the Bi24ZrSb7S48(010) surface [P1] was studied in r2SCAN+rVV10, where its E_surf equals 0.33 J m-2.